First-principles data

1. Sn<sub>2</sub>NbTe<sub>6</sub> (C2/m): rev-vdW-DF2 average volume per atom 30.3 Å3/atom
2. Cu<sub>2</sub>Sr<sub>2</sub>O<sub>5</sub> (Pbam), -1% uniaxial strain along [001]: PET-OMAD-S (machine-learned potential) average volume per atom 12.1 Å3/atom
3. L12 Cu3Ag (Pm-3m): OFR2 average volume per atom 12.7 Å3/atom
4. CrZn (P4/nmm): MACE-MPA-0 (machine-learned potential) average volume per atom 13.5 Å3/atom
5. PbHg3Te4 (Pm): PET-MAD-S 1.6 (machine-learned potential) average volume per atom 38.2 Å3/atom
6. Zn<sub>2</sub>Si<sub>2</sub>PSb<sub>2</sub>As (C2): DFT (PBEsol) average volume per atom 23.4 Å3/atom
7. NiPdRu<sub>2</sub>SiGe<sub>3</sub> (P1), P1 order with 50% unlike pairs: DFT (PBEsol) average volume per atom 14.2 Å3/atom
8. Rh2ZnPtBi8 (I4/mmm): HSE03 average volume per atom 25.9 Å3/atom
9. AlCd<sub>2</sub>NS<sub>2</sub> (Cmc2<sub>1</sub>): DFT (PBEsol) average volume per atom 18.9 Å3/atom
10. ThTlAuSe3 (Cmcm): MACE-MPA-0 (machine-learned potential) average volume per atom 28.9 Å3/atom
11. LuMg<sub>4</sub>La<sub>3</sub> (P4/mmm): HSEsol average volume per atom 29.3 Å3/atom
12. HfCa<sub>6</sub>S<sub>8</sub> (Fm-3m): r2SCAN meta-GGA average volume per atom 24.1 Å3/atom
13. AsNO (I2<sub>1</sub>2<sub>1</sub>2<sub>1</sub>): DFT-LDA average volume per atom 14.6 Å3/atom
14. CoPt2Ni8 (C2/m), +1% biaxial strain in the (010) plane: DFT (PBEsol) average volume per atom 11.4 Å3/atom
15. La<sub>2</sub>AsBi (Fd-3m): r2SCAN meta-GGA average volume per atom 33.1 Å3/atom
16. ZrSiC<sub>2</sub> (P3m1), +2% biaxial strain in the (0001) plane: DFT (PBEsol) average volume per atom 13.5 Å3/atom